Calculated properties

monoclinic HfO2 (space group P21/c), Sn on Hf's site next to a vacancy of O, on the O site with 3 Hf neighbours at a mean 2.08 Å, net spin 0 μB at charge +2 and 1 μB at charge +1, in a metastable form at charge +2
functional: r2SCAN meta-GGA
remark: one charge is never the lowest (negative U); such energies were too low in their lab check
vertical emission energy for radiative electron capture at charge state +2: 0.87 eV
vertical electron photoionization energy of the defect in charge state +1: 3.61 eV